C28H46Li2N4 (P-1) by r²SCAN+rVV10 -> Bader partial charge averaged over Li sites 0.88 e, Bader partial charge averaged over C sites 0.07 e, Bader partial charge averaged over N sites -1.13 e, Bader partial charge averaged over H sites 0.02 e
AmHfB2O6 (R-3c) by r²SCAN -> Bader partial charge averaged over Am sites 1.67 e, Bader partial charge averaged over Hf sites 2.79 e, Bader partial charge averaged over B sites 2.42 e, Bader partial charge averaged over O sites -1.55 e